Compound, Symmetry, Case, Theory, Distance between the Ti-O neighbours that the load stretches most (at 0% tensile strain) [Å]
O2Ti, "P42/mnm, #136", "rutile-type, [001] uniaxial tension, all other stress components relaxed", r²SCAN, 1.947